Calculated properties

We ran transition-state theory on rev-vdW-DF2//r2SCAN+rVV10 on the reaction O-H* + MoO2(acac)2 → O-MoO2(acac)* + Hacac (MoO2(acac)2 = bis(acetylacetonato)dioxomolybdenum) at a full inhibitor layer of (dimethylamino)trimethylsilane (bound by SiMe3(NMe2) + H* → SiC3H9* + C2H7N; 2.7 per nm²), less one molecule per cell, on OH-terminated amorphous Al$_{2}$O$_{3}$ (7.2 OH nm⁻²) (1.11 nm² cell, gas at 10 Pa) (remark: not checked against measurements; crowded by its periodic images; one patch of a glass that a learned potential made; the slab has a lower form; with estimated vibrations) and found that its Arrhenius activation energy of the reaction from the adsorbed state at 250 °C is 0.97 eV and its log10 of the surface reaction rate constant relative to the adsorbed state, k in s⁻¹, T = 250 °C is 3.8.
When the reaction Si(NCO)4 → Si(NCO)3* + NCO* at a full inhibitor layer of butanethiol (bound by BuSH → C4H9S* + ½ H2; 6.1 per nm²), less one molecule per cell, on Cu (111), bare (1.48 nm² cell) is calculated with rev-vdW-DF2//r2SCAN+rVV10 (remark: not checked against measurements; a higher saddle may lie on the way; from a constrained structure, not a true saddle), the ΔE‡ relative to the separated reactants is 2.39 eV, the activation barrier from the adsorbed state is 2.99 eV and the ΔE$_{TS}$ = E$_{TS}$(with inhibitor) − E$_{TS}$(without inhibitor), best site on each surface is 1.80 eV.
We ran HSE06-D3(BJ)//r2SCAN+rVV10 on the reaction Ge-H* + MoO2Cl2 → Ge-Cl* + MoHO2Cl on 2×1 reconstruction of the Si$_{0.5}$Ge$_{0.5}$ (100) surface terminated with one hydrogen per dimerized atom (1.22 nm² cell) (remark: r2SCAN+rVV10 missed its lab check on barriers; one random arrangement of the alloy) and found that its activation barrier from the adsorbed state is 0.86 eV and its ΔE‡ relative to the separated reactants is 0.19 eV.
When an inhibitor layer of butylsilane (bound by SiH3(nBu) + H* → SiC4H11* + H2) on OH-terminated amorphous HfO$_{2}$ (6.7 OH nm⁻²) (1.19 nm² cell, 0.8 molecules per nm²) is calculated with r2SCAN+rVV10 (remark: one patch of a glass that a learned potential made; this layer may not form), the mean interatomic distance of the Si-O bonds to the surface is 1.62 Å, the mean fragment charge (Bader) for the largest adsorbed piece of a molecule is 0.81 e and the μ$_{cell}$(inhibited) − μ$_{cell}$(uninhibited), positive for the positive end outward is -0.15 e Å.